formula, symmetry, case, method, remark, result
layered LiCrO2, R-3m, "N substituting for O, 1 in 14", r2SCAN meta-GGA, not the ground state, lattice parameter a 2.924 Å; c-axis length 14.24 Å; average nearest-neighbor distance at the 6-coordinate dopant site 2.086 Å; atomic volume change ΔΩ/Ω0 0.023 %
tetragonal AuHfPd2(110) slab, P4/mmm, 12.1 Å film, r2SCAN meta-GGA, -, "near-Fermi-level density of states (DOS, window half-width ≈ 0.2 eV) 0.382 states/eV per atom"
cubic CoGe2Ir, Fm-3m, -, DFT (PBEsol), -, lowest zone-center optical phonon frequency (negative if imaginary) 148.9 cm⁻¹
hexagonal AuSnU(11-20) slab, P63/mmc, 10.0 Å film, DFT (PBEsol), -, avg. NN distance rNN 2.867 Å; slab thickness d between the centres of the outermost atoms 7.810 Å; minimum nearest-neighbour distance 2.833 Å